Calculated properties

| Compound | Symmetry | Method | Result |
|---|---|---|---|
| BeHg<sub>3</sub>SeTe<sub>3</sub> | No. 38 | r2SCAN meta-GGA | arithmetic mean of the Voigt and Reuss shear moduli 17.42 GPa; Young's modulus (Voigt–Reuss–Hill average) 46.41 GPa; ν<sub>H</sub> 0.332; polycrystalline longitudinal elastic wave velocity v<sub>l</sub> 3.079 km s⁻¹; shear sound speed (polycrystalline) 1.545 km s⁻¹; θ<sub>D</sub>^el 165.1 K |
| Lu4ZrSn3O14 | R-3m | DFT (PBEsol) | conduction-band effective mass 0.36 mₑ |